Pb3BiV3O12 (space group Cc), on the r2SCAN structure by evGW0 => calculated VBM–CBM gap 4.59 eV
Ag2In2SeS3 (space group C2) by GW (G0W0 from r2SCAN) => calculated VBM–CBM gap 1.56 eV
Ba3O2Cl (space group C2/m) by DFT-HSE06 => calculated VBM–CBM gap 0.77 eV
LaO(O2) (space group Cmcm) by GW (G0W0 from r2SCAN) => calculated VBM–CBM gap 1.58 eV
Cu2HgO4 (space group I41/a) by GW (G0W0 from r2SCAN) => calculated VBM–CBM gap 0.96 eV
Ca5P3 (space group Pnma) by DFT-HSE06 => calculated VBM–CBM gap 1.03 eV
2-manganese tetraphosphide, on the r2SCAN structure by G0W0 from PBE => calculated VBM–CBM gap 0.67 eV; vs experiment: MnP4 (monoclinic 8-layer (8L), C2/c): band gap 0.28 eV (single crystal, thermal gap, twice the resistivity activation energy, resistivity vs temperature)
KAgSe (space group P4/nmm) by GW (G0W0 from r2SCAN) => calculated VBM–CBM gap 1.86 eV
GdNb2O6 (space group P-1) by DFT-HSE06 => calculated VBM–CBM gap 1.28 eV
CaZnFe(AsO4)2(O2) (space group P-1) by DFT-HSE06 => calculated VBM–CBM gap 2.58 eV
Ca5In2N4 (space group Cmce) by DFT-r2SCAN => calculated VBM–CBM gap 0.00 eV
Sr4SnP (space group P4/mmm) by DFT-r2SCAN => calculated VBM–CBM gap 0.00 eV
TlSrFe2Cl8 (space group C2/m) by DFT-HSE06 => calculated VBM–CBM gap 0.34 eV
Sm5Ir2O12 (space group C2/m) by DFT-HSE06 (remark: 4f levels left out) => calculated VBM–CBM gap 0.93 eV
CeCoF6 (space group R-3m) by DFT-HSE06 => calculated VBM–CBM gap 2.07 eV
β-ferrous selenide (space group P4/nmm) by DFT-HSE06 => calculated VBM–CBM gap 2.04 eV
Li3Ce2MnSe6 (space group C2/m) by DFT-HSE06 => calculated VBM–CBM gap 1.22 eV
CsCuS6 (space group P-1), on the r2SCAN+rVV10 structure by G0W0 from HSE06 => calculated VBM–CBM gap 2.55 eV; vs experiment: band gap 2.2 eV
Ba2NiRuO6 (space group Fm-3m) by DFT-HSE06 => calculated VBM–CBM gap 0.84 eV
Ag2Ga2TeSe3 (space group C2) by GW (G0W0 from r2SCAN) => calculated VBM–CBM gap 1.59 eV
BeGeSb2 (space group I-42d) by GW (G0W0 from HSE06) => calculated VBM–CBM gap 0.72 eV
Ra2EuBiO6 (space group R-3) by DFT-HSE06 => calculated VBM–CBM gap 3.23 eV
Cs8Au3I4 (space group C2/m) by DFT-HSE06 => calculated VBM–CBM gap 0.44 eV
Cu3AsO6 (space group C2/c) by DFT-HSE06 => calculated VBM–CBM gap 1.45 eV
Sr2ErNpN4 (space group P2/m) by DFT-HSE06 (remark: 4f levels left out) => calculated VBM–CBM gap 1.56 eV
BaPdSbO6 (space group P312) by DFT-HSE06 => calculated VBM–CBM gap 0.54 eV
BaFeCm2S5 (space group I4cm) by DFT-r2SCAN => calculated VBM–CBM gap 0.41 eV
KCd2F6 (space group P-31m) by DFT-HSE06 => calculated VBM–CBM gap 0.35 eV
Cu4SnP10 (space group R3m) by GW (G0W0 from r2SCAN) => calculated VBM–CBM gap 0.98 eV
La2Ga (space group Immm) by DFT-r2SCAN => calculated VBM–CBM gap 0.00 eV
CuGaOS (space group P21/c) by GW (G0W0 from r2SCAN) => calculated VBM–CBM gap 1.50 eV
zinc-blende gallium(III) antimonide by revTPSS => calculated VBM–CBM gap 0.17 eV; vs experiment: band gap 0.67 eV (direct)